Calculated properties

- monoclinic Co2Y2Se5 (C2/c): r2SCAN+rVV10 net moment 0.00 μB per atom
- cubic B4AsP3 (P-43m): r2SCAN+rVV10 net moment 0.00 μB per atom
- tetragonal In2Zn3O4 (I-4m2): r²SCAN net moment 0.00 μB per atom
- tetragonal Y2LaH6 (I4/mmm): r²SCAN net moment 0.00 μB per atom
- tetragonal Ti14SiO30 (P-42m): r²SCAN net moment 0.00 μB per atom
- monoclinic Bi2Na (C2/m): r2SCAN+rVV10 net moment 0.00 μB per atom
- Pb2Ni2O7 (Fd-3m): r²SCAN net moment 0.18 μB per atom
- orthorhombic VTa2N5 (Pbca): r²SCAN net moment 0.00 μB per atom
- rhombohedral Fe17Rb14O32 (R32): r2SCAN+U net moment 0.06 μB per atom
- orthorhombic Mo3B (Pnma): r²SCAN net moment 0.00 μB per atom
- cubic AlCuMn2 (Fm-3m): r²SCAN net moment 0.00 μB per atom
- tetragonal BeMgO2 (I-42d): r²SCAN net moment 0.00 μB per atom
- tetragonal VAs2O4 (P4_2/mbc): r²SCAN net moment 0.00 μB per atom
- tetragonal Nb3Li2O3 (I4/mmm): r²SCAN net moment 0.00 μB per atom
- Fe3O(HPO4)2(OH)3 (Cm): r2SCAN+U+rVV10 (remark: the magnetic order is undecided) net moment 0.23 μB per atom
- hexagonal CrTiGe (P-62m): PBEsol net moment 0.38 μB per atom